With optB88-vdW, we obtain for the point defect Rh(Mo) in MoP2 (Cmc21) (1 in 12) (remark: doubtful: the average over energy may be far from the value at the Fermi level itself, and can even change the other way) a mean density of states in a window of roughly ±0.4 eV centred on EF of 0.208 states/eV per atom.